With r2SCAN+rVV10 on rev-vdW-DF2 geometries, we obtain for an ordered monolayer of the carboxylic acid C7H6O2 (R-COOH → RCOO* + ½ H2, R = phenyl) on bare Nb(110) (5.21 molecules per nm², 2 per cell) (remark: not checked against measurements; a carboxylate has bent over, and binds through its carbon too) a grafting energy per molecule from the vapour onto the ungrafted surface (favourable when negative) of -3.36 eV. Calculations on an ordered monolayer of the phosphonic acid C4H11O3P (R-PO(OH)2 → RPO3H* + H*, R = butyl, H* on a surface anion) on pristine (110) surface of rutile GeO$_{2}$ (grafting density 3.74 molecules/nm², 2 per simulation cell) with r2SCAN+rVV10 on rev-vdW-DF2 geometries (remark: not checked against measurements; sensitive to the slab's thickness; a proton has passed between the heads, so the equation gives their average form) yield a grafting energy per molecule from the vapour onto the ungrafted surface (favourable when negative) of -3.20 eV. Calculations on an ordered monolayer of the phosphonic acid C12H24F3O3P (R-PO(OH)2 → RPO3H* + H*, R = 12,12,12-trifluorododecyl, H* on a surface anion) on bare rutile TiO2(110) (2.61 molecules per nm², 1 per cell) with BEEF-vdW on rev-vdW-DF2 geometries (remark: not checked against measurements; sensitive to the slab's thickness) yield a grafting energy per molecule from the vapour onto the ungrafted surface (favourable when negative) of -2.80 eV. With r2SCAN+rVV10 on rev-vdW-DF2 geometries, we obtain for an ordered monolayer of the phosphonic acid C11H23O3P (R-PO(OH)2 → RPO3H* + ½ H2, R = undec-10-enyl) on Al(111) (clean surface) (grafting density 4.15 molecules/nm², 2 per simulation cell) (remark: not checked against measurements; a thicker slab binds a little more weakly) a grafting energy per molecule from the vapour onto the ungrafted surface (favourable when negative) of -3.29 eV. Calculations on an ordered monolayer of the alcohol C12H26O (R-OH → RO* + H*, R = dodecyl, H* on a surface anion) on pristine (110) surface of rutile SnO$_{2}$ (grafting density 3.11 molecules/nm², 2 per simulation cell) with optB88-vdW on rev-vdW-DF2 geometries (remark: not checked against measurements; sensitive to the slab's thickness) yield a grafting energy per molecule from the vapour onto the ungrafted surface (favourable when negative) of -3.09 eV. With r2SCAN+rVV10 on rev-vdW-DF2 geometries, we obtain for an ordered monolayer of the phosphonic acid C11H23O3P (R-PO(OH)2 → RPO3H* + ½ H2, R = undec-10-enyl) on bare Ir(111) (4.49 molecules per nm², 2 per cell) (remark: not checked against measurements; a thicker slab probably binds a little more strongly) a grafting energy per molecule from the vapour onto the ungrafted surface (favourable when negative) of -2.36 eV. Calculations on an ordered monolayer of the thiol C6H5F9S (R-SH → RS* + ½ H2, R = 1H,1H,2H,2H-perfluorohexyl) on bare Pt(111) (3.75 molecules per nm², 1 per cell) with r2SCAN+rVV10 on rev-vdW-DF2 geometries (remark: not checked against measurements) yield a grafting energy per molecule from the vapour onto the ungrafted surface (favourable when negative) of -2.33 eV and a work function Φ of the uncoated substrate of 5.82 eV. With r2SCAN+rVV10 on rev-vdW-DF2 geometries, we obtain for an ordered monolayer of the phosphonic acid C18H39O3P (R-PO(OH)2 → RPO3* + H2, R = octadecyl) on bare Ta(110) (5.21 molecules per nm², 2 per cell) (remark: not checked against measurements) a grafting energy per molecule from the vapour onto the ungrafted surface (favourable when negative) of -5.43 eV and a work function Φ of the uncoated substrate of 5.02 eV. Calculations on an ordered monolayer of the aminosilane C10H16F9NSi (O-H* + R-SiMe2(NMe2) → O-SiMe2R* + HNMe2, R = 1H,1H,2H,2H-perfluorohexyl) on 4H-SiC(0001) with one OH on every top-layer Si atom (grafting density 2.04 molecules/nm², 1 per simulation cell) with optB88-vdW on rev-vdW-DF2 geometries (remark: not checked against measurements; on the hexagonally stacked one of this polytype's two terraces) yield a grafting energy per molecule from the vapour onto the ungrafted surface (favourable when negative) of -1.11 eV. With optB88-vdW on rev-vdW-DF2 geometries, we obtain for an ordered monolayer of the sulfonic acid C10H5F17O3S (R-SO3H → RSO3* + ½ H2, R = 1H,1H,2H,2H-perfluorodecyl) on Co(0001) (clean surface) (grafting density 2.72 molecules/nm², 1 per simulation cell) (remark: not checked against measurements) a grafting energy per molecule from the vapour onto the ungrafted surface (favourable when negative) of -2.55 eV. With optB88-vdW on rev-vdW-DF2 geometries, we obtain for an ordered monolayer of the phosphonic acid C12H11O3P (R-PO(OH)2 → RPO3H* + H*, R = biphenyl-4-yl, H* on a surface anion) on bare AlN(10-10) (2.59 molecules per nm², 2 per cell) (remark: not checked against measurements; protons moved, so the layer isn't quite the equation's product) a grafting energy per molecule from the vapour onto the ungrafted surface (favourable when negative) of -7.37 eV. With rev-vdW-DF2, we obtain for an ordered monolayer of the phosphonic acid C6H2F5O3P (R-PO(OH)2 → RPO3H* + ½ H2, R = pentafluorophenyl) on Au(111) (clean surface) (grafting density 3.43 molecules/nm², 2 per simulation cell) (remark: not checked against measurements; without the herringbone reconstruction) a grafting energy per molecule from the vapour onto the ungrafted surface (favourable when negative) of -0.74 eV, an area-normalised energy of reaction between the uncoated substrate and the vapour (negative when exothermic) of -2.5 eV/nm² and a work function Φ of the uncoated substrate of 5.47 eV. With optB88-vdW on rev-vdW-DF2 geometries, we obtain for an ordered monolayer of the sulfonic acid C8H18O3S (R-SO3H → RSO3* + H*, R = octyl, H* on a surface anion) on uncoated hexagonal La$_{2}$O$_{3}$ (0001) (grafting density 2.99 molecules/nm², 2 per simulation cell) (remark: not checked against measurements; includes a rearrangement of the surface) a grafting energy per molecule from the vapour onto the ungrafted surface (favourable when negative) of -3.54 eV. Calculations on an ordered monolayer of the alkyne C8H6 (R-C≡CH → RCC* + ½ H2, R = phenyl) on bare RuAl(110) surface (grafting density 3.19 molecules/nm², 2 per simulation cell) with rev-vdW-DF2 (remark: not checked against measurements; r2SCAN+rVV10's magnetism here may be an artefact) yield a grafting energy per molecule from the vapour onto the ungrafted surface (favourable when negative) of -2.51 eV, an area-normalised energy of reaction between the uncoated substrate and the vapour (negative when exothermic) of -8.0 eV/nm² and a work function Φ of the uncoated substrate of 4.95 eV. Calculations on an ordered monolayer of the carboxylic acid C5H10O2 (R-COOH → RCOO* + ½ H2, R = butyl) on Re(0001) (clean surface) (grafting density 4.36 molecules/nm², 2 per simulation cell) with r2SCAN+rVV10 on rev-vdW-DF2 geometries (remark: not checked against measurements) yield a grafting energy per molecule from the vapour onto the ungrafted surface (favourable when negative) of -1.94 eV and a work function Φ of the uncoated substrate of 5.17 eV. Calculations on an ordered monolayer of the amine C8H19N (R-NH2 → RNH2*, R = octyl) on Pd(111) (clean surface) (grafting density 3.81 molecules/nm², 1 per simulation cell) with BEEF-vdW on rev-vdW-DF2 geometries (remark: not checked against measurements; r2SCAN+rVV10's magnetism here may be an artefact) yield a grafting energy per molecule from the vapour onto the ungrafted surface (favourable when negative) of -1.00 eV and a work function Φ of the uncoated substrate of 5.47 eV. Calculations on an ordered monolayer of the amine C6H7N (R-NH2 → RNH2*, R = phenyl) on Cu(110) (clean surface) (grafting density 3.19 molecules/nm², 2 per simulation cell) with optB88-vdW on rev-vdW-DF2 geometries (remark: not checked against measurements; a thicker slab binds a little more weakly) yield a grafting energy per molecule from the vapour onto the ungrafted surface (favourable when negative) of -1.20 eV. Calculations on an ordered monolayer of the carboxylic acid C19H38O2 (R-COOH → RCOO* + ½ H2, R = octadecyl) on bare TiN(100) surface (grafting density 3.2 molecules/nm², 2 per simulation cell) with rev-vdW-DF2 (remark: not checked against measurements) yield a grafting energy per molecule from the vapour onto the ungrafted surface (favourable when negative) of -3.61 eV, an area-normalised energy of reaction between the uncoated substrate and the vapour (negative when exothermic) of -11.6 eV/nm² and a work function Φ of the uncoated substrate of 3.19 eV. With BEEF-vdW on rev-vdW-DF2 geometries, we obtain for an ordered monolayer of the carboxylic acid C13H26O2 (R-COOH → RCOO* + H*, R = dodecyl, H* on a surface anion) on bare GaN(10$\bar{1}$0) surface (grafting density 4.06 molecules/nm², 2 per simulation cell) (remark: not checked against measurements) a grafting energy per molecule from the vapour onto the ungrafted surface (favourable when negative) of -3.58 eV. Calculations on an ordered monolayer of the thiol C8H18S (R-SH → RS* + ½ H2, R = octyl) on clean θ-TaN(0001) slab terminated in Ta (grafting density 3.84 molecules/nm², 2 per simulation cell) with r2SCAN+rVV10 on rev-vdW-DF2 geometries (remark: not checked against measurements; the uncoated surface has a lower, rebuilt form) yield a grafting energy per molecule from the vapour onto the ungrafted surface (favourable when negative) of -3.76 eV. With rev-vdW-DF2, we obtain for an ordered monolayer of the thiol C18H38S (R-SH → RS* + ½ H2, R = octadecyl) on pristine tetragonal W$_{2}$N (001), isostructural with β-Mo$_{2}$N (grafting density 5.46 molecules/nm², 1 per simulation cell) (remark: not checked against measurements; the uncoated surface has a lower, rebuilt form) a grafting energy per molecule from the vapour onto the ungrafted surface (favourable when negative) of -3.64 eV and an area-normalised energy of reaction between the uncoated substrate and the vapour (negative when exothermic) of -19.9 eV/nm². Calculations on an ordered monolayer of the carboxylic acid C9H18O2 (R-COOH → RCOO* + H*, R = octyl, H* on a surface anion) on bare RuO2(110) (3.4 molecules per nm², 2 per cell) with r2SCAN+rVV10 on rev-vdW-DF2 geometries (remark: not checked against measurements; r2SCAN+rVV10's magnetism here may be an artefact; without spin, though the layer may be magnetic) yield a grafting energy per molecule from the vapour onto the ungrafted surface (favourable when negative) of -3.11 eV. With BEEF-vdW on rev-vdW-DF2 geometries, we obtain for an ordered monolayer of the carboxylic acid C11H5F17O2 (R-COOH → RCOO* + H*, R = 1H,1H,2H,2H-perfluorodecyl, H* on a surface anion) on bare MgO(100) surface (grafting density 2.84 molecules/nm², 1 per simulation cell) (remark: not checked against measurements) a grafting energy per molecule from the vapour onto the ungrafted surface (favourable when negative) of -2.05 eV. With r2SCAN+rVV10 on rev-vdW-DF2 geometries, we obtain for an ordered monolayer of the thiol C11H22S (R-SH → RS* + H*, R = undec-10-enyl, H* on a surface anion) on bare wurtzite ZnO(10$\bar{1}$0) (grafting density 2.98 molecules/nm², 1 per simulation cell) (remark: not checked against measurements) a grafting energy per molecule from the vapour onto the ungrafted surface (favourable when negative) of -2.90 eV.